First-principles data

methylated amorphous SiO2 (a model of SiOCH), with 2.8 Si-CH3 and 1.4 OH per nm², reaction O-H* + Ta(NtBu)(NMe2)3 → O-Ta(NtBu)(NMe2)2* + HNMe2 (Ta(NtBu)(NMe2)3 = (tert-butylimido)tris(dimethylamido)tantalum) at a full inhibitor layer of (dimethylamino)trimethylsilane (bound by SiMe3(NMe2) + H* → SiC3H9* + C2H7N; 0.7 per nm²), 1.45 nm² cell, gas at 10 Pa / transition-state theory on rev-vdW-DF2//r²SCAN+rVV10 (remark: not checked against measurements; one patch of a glass that a learned potential made; the slab may have a lower form; with estimated vibrations) / log10 of the net rate per site in s⁻¹, ignoring competing reactions (150 °C): -1.1 / log10 of the net rate per site in s⁻¹, ignoring competing reactions (250 °C): -1.6 / log10 of the net rate per site in s⁻¹, ignoring competing reactions (350 °C): -1.8
one Cu atom on suspended single-layer 1H-WS2 containing one W vacancy / RPBE on r²SCAN+rVV10 geometries (remark: not checked against measurements; leaving the opening costs more) / barrier to pass through the sheet from where it lands: 0.07 eV
gas-phase reaction MoEt4 → MoEt3 + Et / a collision-limit estimate on ωB97M-V//PBE0-D3(BJ) (remark: not checked against measurements) / log10 of an upper bound on the high-pressure rate constant in s⁻¹ (200 °C): -6.6 / log10 of an upper bound on the high-pressure rate constant in s⁻¹ (300 °C): -1.8 / log10 of an upper bound on the high-pressure rate constant in s⁻¹ (400 °C): 1.4
gas-phase reaction Sn(OiPr)2 → Sn(OiPr) + OiPr / ωB97M-V//PBE0-D3(BJ) (remark: not checked against measurements) / bond dissociation enthalpy at 298 K: 346.7 kJ/mol / Gibbs energy of reaction at 298 K and 1 bar: 293 kJ/mol / Gibbs energy of reaction at 500 K and 1 bar: 253 kJ/mol / Gibbs energy of reaction at 700 K and 1 bar: 214 kJ/mol
isolated He⁰–Sb⁰ atom pair, lowest state found, classical two-body scattering using the repulsive portion of V(R), COM collision energy / scalar-relativistic MP2 (remark: not checked against measurements) / momentum-transfer cross section (at 100 eV): 1.82 Å² / momentum-transfer cross section (at 300 eV): 0.899 Å² / momentum-transfer cross section (at 1000 eV): 0.363 Å² / momentum-transfer cross section (at 3000 eV): 0.135 Å²
4H-SiC (P63mc), Mg on Si's site next to interstitial C, 4H polytype, charge 0, C1 symmetry / HSE06 at r²SCAN's lattice (remark: the structure may be metastable in r2SCAN) / bond length C-C (at the defect): 1.230 Å
gaseous C2H5, name: ethyl radical / PBE0-D3(BJ)//ωB97X-D3(BJ) (remark: not checked against measurements; more diffuse functions might bind the anion more; the ion is at best metastable) / anion vertical detachment energy: 0.02 eV
gas-phase reaction SeHBr → Se + HBr / PBE0-D3(BJ) (remark: not checked against measurements) / reaction enthalpy at 298 K: 168.2 kJ/mol / reaction entropy at 298 K and 1 bar: 100 J/(mol K)
ScRh3 (Pm-3m), (110) top surface, current along [001], single crystal with fully diffuse surfaces / r²SCAN + a Boltzmann size-effect model (remark: not checked against measurements; its bulk resistivity comes from a calculation that missed its lab check) / thin-film resistivity at 295 K (5 nm thick): 22.3 μΩ cm / thin-film resistivity at 295 K (10 nm thick): 18.3 μΩ cm / thin-film resistivity at 295 K (20 nm thick): 16.1 μΩ cm
amorphous InGaZnO_x (In/Ga/Zn molar ratio 2/1/2), O atom (bonded to 4 In; to 3 In without the defect; 2.79 Å from the defect) at an O vacancy (charge 0; the missing O was bonded to 3 In and 1 Ga; nearest metals Ga at 1.8 Å, In at 2.0 Å, In at 2.4 Å, In at 2.5 Å and Ga at 3.5 Å) / DFT-r2SCAN (remark: such values missed their lab check; a learned potential made the glass) / quadrupole coupling C_Q of ¹⁷O: -3.39 MHz / field-gradient asymmetry η: 0.53
Ti(CH3CH(CH3)O)3 adsorbed on Si-terminated C54-TiSi2(111) / RPBE//rev-vdW-DF2 (remark: the same calculation in rev-vdW-DF2 missed its lab check) / formation energy (against Ti(s), CH4(g), H2O(g) and H2(g)): 4.63 eV
gas-phase dissociative ionization e⁻ + Ru(EtCp)(CO) → Ru(EtCp) + CO⁺ + 2 e⁻ / ωB97M-V//ωB97X-D3(BJ) (remark: not checked against measurements) / thermochemical threshold energy at 0 K: 16.43 eV
gas-phase dissociation Zr(CH2Ph)Cl3⁻ (rearranged) → ZrCl3⁻ + CH2Ph / ωB97M-V//ωB97X-D3(BJ) (remark: not checked against measurements; a ground state's spin is unsure) / dissociation energy at 0 K: 2.63 eV
bare (111)-oriented iridium surface, surface Ir atom (bonded to H and 9 Ir, and to C of the adsorbate; 0.2 Å above the adsorbate-free surface's top heavy atom) beside the adsorbed product of the step Me* → CH2* + H* (earlier: Me is adsorbed alone), adsorbate coverage of 0.98 per nm² / r²SCAN on r²SCAN+rVV10 geometries (remark: the product may have lower forms) / Bader charge of Ir (ground state): 0.08 e / Bader charge of Ir (with the core hole, counting its charge): -0.09 e
amorphous carbon-doped silicon oxide (SiCOH) with a methyl/Si molar ratio of two thirds (represented by Si27C18O45H54), reaction Si-CH3 + NH3 → Si-NH2 + CH4 of one molecule with one Si-CH3 bond, lowest identified by screening such bonds / rev-vdW-DF2 on r²SCAN+rVV10 geometries (remark: barely checked against measurements; the glass is a bond-switching model; probably about 0.2 eV too low, to judge by coupled cluster on molecules) / transition-state energy (relative to the free gas and the empty glass): 1.70 eV
the reaction CH3C(C)NH* → CH3CNH* + C* on Rh(111) / harmonic transition-state theory on RPBE//rev-vdW-DF2 / log10 of the forward rate constant in s⁻¹ (200 °C): 3.6 / log10 of the forward rate constant in s⁻¹ (300 °C): 5.2 / log10 of the forward rate constant in s⁻¹ (400 °C): 6.4 / log10 of the backward rate constant in s⁻¹ (300 °C, per site at unit coverages): 6.8